First-principles data

crystal  space group  case  theory  magnetic moment of the osmium atom at a site remote from the fault plane [μB]
Ag  Fm-3m  substitutional Os on the Ag site at the (111) intrinsic stacking fault  r2SCAN  0.88